Calculated properties

compound; space group; theory; calculated band-gap energy [eV]
C₃Hf₅N₃Nb; P3m1; rSCAN; 0.00